Simulation summary

When a neutral In monovacancy (VIn) (site 2 of 2) in SrIn2SnO6 (R3) (40-atom host supercell) is calculated with TM, the total magnetic moment per cell is 3 Bohr magnetons and the maximum atom-resolved spin moment is 0.237 Bohr magnetons.